Simulation summary

Compound  Symmetry  System  Functional  Remark  top zone-centre optical mode [1/cm]
monoclinic ScBrI2  C2/m  at 6 GPa  r2SCAN+D3(BJ)  without LO-TO splitting  295
AuSn  P-6m2  -  N12  without LO-TO splitting  112
tetragonal TlRb3Cl4  I4/mmm  +1.5% biaxial strain in the (100) plane  r2SCAN  without LO-TO splitting  135
HfTaNi4Si4  Cmmm  at 5 GPa  PET-OMAD-S (machine-learned potential)  without LO-TO splitting  567
tetragonal CuScS2  P-421m  -  r2SCAN+D3(BJ)  without LO-TO splitting  376
Mg2LaAs2  P-3m1  -  r2SCAN  without LO-TO splitting  276
tetragonal InGd2La  P4/mmm  -  MACE-MPA-0 (machine-learned potential)  not the ground state; without LO-TO splitting  106
ScAsO3  R3m  -  SevenNet-0+D3(BJ) (machine-learned potential)  without LO-TO splitting  689
monoclinic InSbS3  C2/m  -  HSE06+D3(BJ)  without LO-TO splitting  334
monoclinic PtHgCl6  C2/m  -  MACE-MPA-0+D3(BJ) (machine-learned potential)  without LO-TO splitting  334
orthorhombic VTiGe  Pmm2  -  PBEsol  without LO-TO splitting  374
trigonal Ga5InP3Sb3  P3m1  -3% biaxial strain in the (11-20) plane, other dimensions held  PET-MAD-S 1.6 (machine-learned potential)  without LO-TO splitting  392